formula	symmetry	system	functional	remark	result
orthorhombic MoN	Pnma	Os solute, rich limits set by the pure elements or spontaneous vacancies, ignoring other compounds	r2SCAN	this method missed its lab check; the perfect host can distort, which makes this less sure; this route is in doubt	equilibrium activation energy Q for diffusion via Mo vacancies in the Mo-rich limit, measured from its lowest-energy site 3.52 eV; Q (V_Mo mechanism, equilibrium, N-rich, from the most stable site) 2.50 eV
cubic Mo₃Si	Pm-3n	Ga solute, rich limits set by the pure elements or spontaneous vacancies, ignoring other compounds	RPBE on r2SCAN geometries	the same calculation in r2SCAN missed its lab check; this route is in doubt	equilibrium activation energy Q for diffusion via Mo vacancies in the Mo-rich limit, measured from its lowest-energy site 6.00 eV; Q (V_Mo mechanism, equilibrium, Si-rich, from the most stable site) 3.97 eV